First-principles data

## K2Zn(SO3)2 (R-3m)
r2SCAN results
volume: 20 Å^3/atom

## Rb<sub>2</sub>LiVO<sub>4</sub> (Cmc2<sub>1</sub>)
r2SCAN results
magnetic moment: 0.0 μ_B/atom